{"compound": "tetragonal SrLa2S2F4", "space_group": "I4/mmm, #139", "system": "Ba incorporated on the La sublattice, 1/10 substitution", "method": "DFT (r2SCAN)", "cell parameter a [Å]": 4.080, "cell length c [Å]": 19.83, "avg. dopant–NN distance (9 neighbors) [Å]": 2.959, "volumetric strain based on volume per atom [%]": 1.343}